{"compound": "hydroxylated wurtzite ZnO(0001) (5.6 bridging OH/nm²)", "system": "surface Zn atom (bonded to 4 O; 1.3 Å below the adsorbate-free surface's top heavy atom; one of 2 alike) beside intact adsorbed CO2, adsorbed at a surface density of 0.92 × 10¹⁴ per cm²", "method": "r2SCAN+rVV10", "remark": "the slab has an unscreened polarization field; a bond of the surface opens", "minimum Zn–O bond length [Å]": 1.97, "max. Zn-O bond distance [Å]": 2.02}